| Compound | Symmetry | System | Method | Remark | Result |
|---|---|---|---|---|---|
| La6AlTe2 | P-62m | (10-10) facet, 7.5-Å-thick slab | HSE06 hybrid DFT | - | density of states N(E) averaged over approximately EF ± 0.2 eV 1.135 states/eV per atom |
| Hf2Ni3Cu4 | C2/m | - | SevenNet-l3i5 (machine-learned potential) | - | ΔHf -0.33 eV/atom |
| AgCuCdSiS4 | I-4 | Au substituting for Cd, 1 in 4 | MACE-MPA-0+D3(BJ) (machine-learned potential) | - | substitution energy E_sub 1.46 eV |
| GdCuGe | P63/mmc | (11-20) surface, 8.4 Å film | r2SCAN meta-GGA | - | density of states N(E) averaged over approximately EF ± 0.2 eV 0.329 states/eV per atom; DOS spin polarization near EF 40.90 %; highest spin moment of any atom 7.112 Bohr magnetons |
| SnGe | R3m | neutral Ge vacancy (site 1 of 7), 42-atom supercell | r2SCAN meta-GGA | - | density of states N(E) averaged over approximately EF ± 0.4 eV 0.193 states/eV per atom |
| Ti4CP2N | P-3m1 | (11-20) surface, 7.8 Å film | HSE06 hybrid DFT | - | density of states N(E) averaged over approximately EF ± 0.2 eV 0.294 states/eV per atom |
| YPt6Ga | P4/mmm | Sn replacing Ga, 1 out of 4 | HSE06 hybrid DFT | - | density of states N(E) averaged over approximately EF ± 0.4 eV 0.468 states/eV per atom |
| KLiRhF6 | P312 | - | GAM | doubtful: it includes the strain energy of another functional's geometry | ΔHf -2.20 eV/atom |